## gaseous Ag(Me-amd), name: (N,N'-dimethylacetamidinato)silver
ωB97M-V//ωB97X-D3(BJ) results
N 2p share of the orbital emptied by vertical ionization: 87 %
H 1s share of the orbital emptied by vertical ionization: 10 %
root-mean-square radius of the orbital emptied by vertical ionization: 1.8 Å

## SeF₃⁻ formation by electron attachment to gas-phase SeF₄ with loss of a neutral fluorine atom
B2GP-PLYP-D3(BJ)//ωB97X-D3(BJ) results
remark: not checked against measurements
thermochemical threshold energy at 0 K: 0.62 eV

## CH₃ on the (110) surface of molybdenum precovered with 6.2 bromine atoms per nm², 1.12 nm² cell
RPBE//rev-vdW-DF2 results
remark: the same calculation in rev-vdW-DF2 missed its lab check on clean surfaces
adsorption energy (negative if bound): -1.57 eV
change in adsorption energy from the clean surface (positive if weaker): 0.48 eV

## δ′-Al₃Li in Pm3̄m, #221
hybrid DFT (HSE06) results
remark: not checked against measurements
ballistic conductance per area (across the (001) plane): 0.903 ×10¹⁵ S/m²
ballistic conductance per area (across the (110) plane): 0.915 ×10¹⁵ S/m²
ballistic conductance per area (across the (111) plane): 0.888 ×10¹⁵ S/m²
ballistic conductance per area (mean over all planes): 0.908 ×10¹⁵ S/m²

## rearranged form of amorphous Si3N4 with F and NH, after replacing 0.9 N per nm² by 3 F each, 1.16 nm² cell
r2SCAN+rVV10 results
remark: one patch of a glass that a learned potential made
mean Bader charge before the modification (surface Si bonded to 1 F of the added atoms): 3.19 e
mean Bader charge after the modification (surface Si bonded to 1 F of the added atoms): 3.26 e
mean length of the intact back bonds to N before the modification (surface Si bonded to 1 F of the added atoms): 1.741 Å
mean length of the intact back bonds to N after the modification (surface Si bonded to 1 F of the added atoms): 1.724 Å

## V_O+2F near the interface of a-SiO₂ on a-InGaZnO₄ (model 2), 5.7 Å into the amorphous SiO2 from interface 1
hybrid DFT (HSE06) results
remark: one site in one model; not checked against measurements
binding energy (positive if bound) relative to 2 separate atoms of interstitial F 5.4 Å into the amorphous SiO2 (Fermi level at the VBM of amorphous InGaZnO4): 4.55 eV
binding energy (positive if bound) relative to 2 separate atoms of interstitial F 5.4 Å into the amorphous SiO2 (Fermi level at mid-gap of amorphous InGaZnO4): 7.17 eV
binding energy (positive if bound) relative to 2 separate atoms of interstitial F 5.4 Å into the amorphous SiO2 (Fermi level at the CBM of amorphous InGaZnO4): 6.51 eV

## wurtzite AlN in P63mc, vacancy of N, net spin 0 μB at charge +3 and 1 μB at charge +2
DD-r2SCAN results
transition level above valence band (+3/+2): 1.29 eV
transition level below conduction band (+3/+2): 5.36 eV

## ruthenium aluminide in Pm3̄m, #221, in tension along [100], other stresses relaxed
DFT (r2SCAN) results
distance between the Ru-Ru neighbours that the load stretches most (at 12.5% tensile strain): 3.354 Å
distance between the Ru-Ru neighbours that the load stretches most (at 15% tensile strain): 3.428 Å
distance between the Ru-Ru neighbours that the load stretches most (at 16.4% tensile strain): 3.470 Å
distance between the Ru-Ru neighbours that the load stretches most (at 17.5% tensile strain): 3.503 Å
distance between the Ru-Ru neighbours that the load stretches most (at 18.1% tensile strain): 3.521 Å
distance between the Ru-Ru neighbours that the load stretches most (at 18.8% tensile strain): 3.540 Å